Computed values

At the HSE level, Cu2Sb-type MnAlGe (P4/nmm) (-0.5% uniaxial strain along [100]) (remark: doubtful) shows a strain energy per atom of 0.127 meV/atom and a uniaxial tensile stress (negative in compression) of -0.628 GPa.

According to PET-OMAD-S (machine-learned potential), monoclinic B$_3$Hf$_2$Nb$_2$ (C2/m) (-1% isotropic strain within the (001) plane) has a strain energy per atom of 2.959 meV/atom and an avg. in-plane stress (+ = tension) of -3.285 GPa.

According to PET-OMat-S+D3(BJ) (machine-learned potential), rhombohedral HfS$_6$SnTi (R$\bar{3}$) (+2.25% [11$\bar{2}$0] uniaxial strain) has a strain energy per atom of 3.374 meV/atom and a uniaxial tensile stress (negative in compression) of 2.274 GPa.

According to r2SCAN+D3(BJ)-ATM, ilmenite CdO$_3$Sn (+2% [11$\bar{2}$0] uniaxial strain) has a strain energy per atom of 2.909 meV/atom and a uniaxial tensile stress (negative in compression) of 3.675 GPa.

According to CHGNet 0.3.0 (machine-learned potential), Li4CrFe3O8 (P2/m) (-2.4% biaxial strain in the (001) plane) has a strain energy per atom of 8.488 meV/atom and an avg. in-plane stress (+ = tension) of -6.106 GPa.

According to MACE-MPA-0 (machine-learned potential), triclinic O$_4$Rb$_4$Si (P$\bar{1}$) (-1% [100] uniaxial strain) has a strain energy per atom of 0.303 meV/atom and a uniaxial tensile stress (negative in compression) of -0.461 GPa.

At the MACE-MPA-0 (machine-learned potential) level, monoclinic Ag$_5$LaSe$_4$ (C2/m) (-0.8% isotropic strain within the (100) plane) shows a strain energy per atom of 0.529 meV/atom and an avg. in-plane stress (+ = tension) of -0.420 GPa.

According to PET-OMAD-S (machine-learned potential), trigonal As$_2$CaCu$_2$Sr (P$\bar{3}$m1) (-0.75% [0001] uniaxial strain) has a strain energy per atom of 0.253 meV/atom and a uniaxial tensile stress (negative in compression) of -0.519 GPa.

At the SevenNet-l3i5 (machine-learned potential) level, tetragonal HfSi$_2$Zr (P4/mmm) (+2% [100] uniaxial strain) shows a strain energy per atom of 1.184 meV/atom and a uniaxial tensile stress (negative in compression) of 0.992 GPa.

At the EAM (force field) level, hexagonal Co$_3$FeNi$_3$ (P6$_3$/m) (-2.4% isotropic strain within the (0001) plane) shows a strain energy per atom of 15.88 meV/atom and an avg. in-plane stress (+ = tension) of -10.21 GPa.

According to r²SCAN, cubic CMg$_2$ (Fm$\bar{3}$m) (+2% [111] uniaxial strain) has a strain energy per atom of 2.362 meV/atom and a uniaxial tensile stress (negative in compression) of 2.792 GPa.

According to MACE-MPA-0 (machine-learned potential), rhombohedral Mn$_2$NiPdSb$_2$ (R3m) (+1% isotropic strain within the (0001) plane) has a strain energy per atom of 1.808 meV/atom and an avg. in-plane stress (+ = tension) of 1.519 GPa.

According to Vashishta (force field), 4H-SiC (P63mc) (+2.4% shear strain between [1-100] and [0001]) has a strain energy per atom of 2.284 meV/atom and a tangential stress of 2.869 GPa.

According to GGA-PBEsol, hematite (Fe$_2$O$_3$) (applied [11$\bar{2}$0]–[0001] shear of +1.12%) (remark: doubtful) has a strain energy per atom of 0.301 meV/atom and a tangential stress of 1.350 GPa.

According to MACE-MPA-0 (machine-learned potential), HfZrCu2Ga2 (P-6m2) (-1% uniaxial strain along [0001]) has a strain energy per atom of 0.539 meV/atom and a uniaxial tensile stress (negative in compression) of -1.052 GPa.

At the MACE-MPA-0 (machine-learned potential) level, tetragonal AlCr$_2$Mn$_3$ (P4/mmm) ((100)-plane biaxial strain: +1.5%, cell clamped out of plane) shows a strain energy per atom of 6.058 meV/atom and an avg. in-plane stress (+ = tension) of 5.277 GPa.

According to r2SCAN+D3(BJ)-ATM, triclinic C$_{16}$H$_{24}$Cl$_2$N$_2$O$_4$ (P$\bar{1}$) (+1% isotropic strain within the (001) plane) has a strain energy per atom of 0.120 meV/atom and an avg. in-plane stress (+ = tension) of 0.220 GPa.

At the PET-OMat-S (machine-learned potential) level, TiFe6Ge4Si2 (P6/mmm) (-1.5% uniaxial strain along [1-100]) shows a strain energy per atom of 1.565 meV/atom and a uniaxial tensile stress (negative in compression) of -2.616 GPa.

According to Tersoff (force field), monoclinic CSi$_7$ (Pm) (+1% isotropic strain within the (100) plane) has a strain energy per atom of 2.642 meV/atom and an avg. in-plane stress (+ = tension) of 2.461 GPa.

According to r²SCAN, triclinic C$_4$F$_2$O$_2$Tl (P$\bar{1}$) (+0.75% [010] uniaxial strain) has a strain energy per atom of -0.040 meV/atom and a uniaxial tensile stress (negative in compression) of 0.148 GPa.

At the MEAM (force field) level, PdAl2 (Fm-3m) (-1.5% biaxial strain in the (110) plane, other dimensions held) shows a strain energy per atom of 5.108 meV/atom and an avg. in-plane stress (+ = tension) of -3.614 GPa.

According to r²SCAN, rhombohedral N$_3$Zr$_4$ (R3m) (-1.6% isotropic strain within the (0001) plane) has a strain energy per atom of 9.413 meV/atom and an avg. in-plane stress (+ = tension) of -7.093 GPa.

At the BEEF-vdW level, Sr2HgAsSb (Cmc2_1) (+1% biaxial strain in the (001) plane) shows a strain energy per atom of 1.346 meV/atom and an avg. in-plane stress (+ = tension) of 0.674 GPa.

At the MACE-MPA-0 (machine-learned potential) level, orthorhombic AgCuIr$_4$ (Amm2) (-2.4% [010] uniaxial strain) shows a strain energy per atom of 5.348 meV/atom and a uniaxial tensile stress (negative in compression) of -5.254 GPa.